Simulation summary

wurtzite GaN in P63mc, Mn on Ga's site next to Sn on Ga's site, charge 0, spin 5/2, about C1 symmetry, nucleus: Ga with 4 N at 1.91 to 1.96 Å, 3.19 Å from the atom with the most spin by DD-PBE0 on HSE06 geometries => ⁶⁹Ga quadrupole coupling constant -9.14 MHz, Voronoi spin population of the atom 0.007 electrons